otherwise bare amorphous InGaZnO4 slab carrying 1.7 adsorbed HF per nm², 1.16 nm² slab cell | r2SCAN+rVV10 (remark: a rebuilt layer, which a real surface needn't reach; from a provisional projection; one patch of a glass that a learned potential made) | mean ICOHP of the intact back bonds to O before the modification (surface In bonded to 1 F of the added atoms) -4.69 eV | mean ICOHP of the intact back bonds to O after the modification (surface In bonded to 1 F of the added atoms) -4.30 eV
gaseous AsH(SiH3), name: hydrido(silyl)arsenic | PBE0-D3(BJ)//ωB97X-D3(BJ) (remark: not checked against measurements) | vertical ionization energy 9.08 eV | adiabatic ionization energy (the cation is rearranged) 8.07 eV | vertical electron affinity 1.54 eV | adiabatic electron affinity 1.70 eV | anion vertical detachment energy 1.80 eV